Calculated properties

With transition-state theory on rev-vdW-DF2//r²SCAN+rVV10, we obtain for the reaction Mg (adatom) + Ga (top layer) → Mg (top layer) + Ga (adatom) (an adatom's exchange into the top layer) on clean GaP(110) surface (1.25 nm² surface cell) (remark: not checked against measurements) a log10 k (k in s⁻¹) at 400 °C of 5.4, a log10 k (k in s⁻¹) at 550 °C of 6.8 and a log10 k (k in s⁻¹) at 700 °C of 7.8.
Calculations on the etch step (*Si)(*SiH)2Si(OH) + H2O(g) + NH3(g) → (*Si)(*SiH)Si(OH)2 + *SiH2 + NH3(g) (H2O breaking the Si-Si chain bond, with NH3 as the proton's relay) on Si(110) with a monolayer of H (one on each outermost Si atom) (1.25 nm² surface cell) with transition-state theory on HSE06-D3(BJ)//r²SCAN+rVV10 with a CCSD(T) cluster correction (remark: r2SCAN+rVV10 missed its lab check on barriers) yield a decadic logarithm of the barrier-crossing rate constant in s⁻¹ from the adsorbed state at 25 °C of -30.3, a decadic logarithm of the barrier-crossing rate constant in s⁻¹ from the adsorbed state at 250 °C of -12.7 and a decadic logarithm of the barrier-crossing rate constant in s⁻¹ from the adsorbed state at 600 °C of -3.3.